- MoP (space group P-6m2, #187), freestanding 0.65 nm thick membrane with (11-20) surface orientation, made, 4 atomic layers thick, top surface covered by an ordered fluorine overlayer at 5.6 atoms nm⁻²: RPBE on rescaled r2SCAN geometries (remark: not checked against measurements) surface binding energy per adsorbed F atom with respect to ½ F2 (negative if favourable, not ZPE-corrected) -3.80 eV